Simulation summary

According to WC, HgPbSe (P4/nmm, No. 129) has a refractive index at 193 nm of 0.743 and an extinction coefficient at 193 nm of 1.446.
According to r2SCAN meta-GGA, NiPt3Si8 (Pm-3m, No. 221) (+2.4% biaxial strain in the (110) plane, other dimensions held) (remark: doubtful: two programs disagree under PBEsol) has a refractive index at 193 nm of 1.994.
At the r2SCAN meta-GGA level, NaClF6 (R-3) (remark: doubtful: two programs disagree under PBEsol) shows a refractive index at 193 nm of 2.096 and an extinction coefficient at 193 nm of 0.356.
At the DFT (PBEsol) level, Rb2Au6SnSi (R3m) (remark: doubtful: two programs disagree under PBEsol) shows a refractive index at 193 nm of 1.027.
According to r2SCAN meta-GGA, Au3Al (Immm, No. 71) (remark: doubtful: two programs disagree under PBEsol) has a refractive index at 193 nm of 1.558.
At the MS-B86bl level, CdPbSeTe (P4/nmm, No. 129) (at 3 GPa) shows a refractive index at 193 nm of 1.269 and an extinction coefficient at 193 nm of 1.787.
At the DD-r2SCANH level, Ga4AlP5 (I-4m2, No. 119) (remark: doubtful) shows a refractive index at 193 nm of 2.089.
According to DFT (PBEsol), PdIn2F5 (P4/mmm, No. 123) (+2% biaxial strain in the (001) plane) has a refractive index at 193 nm of 1.222 and an extinction coefficient at 193 nm of 1.522.
According to mBEEF, Tl2Al2Se3S (Pm, No. 6) (remark: doubtful) has a refractive index at 193 nm of 1.859.
At the DFT (PBEsol) level, hafnium germanate (HfGeO4) (Cmmm, No. 65) (remark: doubtful: two programs disagree under PBEsol) shows a refractive index at 193 nm of 2.279.
At the MS-PBEl level, In3Ga3PSb5 (Pmm2, No. 25) (remark: doubtful) shows a refractive index at 193 nm of 0.591.
At the TM level, Ag3Sn2Sb (P4/mmm, No. 123) shows a refractive index at 193 nm of 0.699 and an extinction coefficient at 193 nm of 1.861.
At the MGGAC level, Cs4Sn2Cl4IBr3 (Amm2) (remark: doubtful) shows a refractive index at 193 nm of 1.665 and an extinction coefficient at 193 nm of 0.680.
At the DFT (PBEsol) level, Au2GeS3 (Imm2, No. 44) (remark: doubtful) shows a refractive index at 193 nm of 2.063.
At the DFT (PBEsol) level, CoPtCuAl5 (P4mm, No. 99) (remark: doubtful: two programs disagree under PBEsol) shows a refractive index at 193 nm of 1.186.
At the r2SCAN meta-GGA level, SnTiO3 (R-3c, No. 167) (remark: doubtful: two programs disagree under PBEsol) shows a refractive index at 193 nm of 1.972 and an extinction coefficient at 193 nm of 2.252.